DFT results

Formula, Space group, Method, net magnetic moment μ [Bohr magnetons per atom]
Zr5Co2Bi2, Cmce, r2SCAN, 0.00
PdRuSc4, P4/mmm, r2SCAN, 0.00
C10H12ClCuNO4, P-1, r²SCAN+rVV10, 0.00
IrK2O4Ra, I-4m2, r2SCAN, 0.00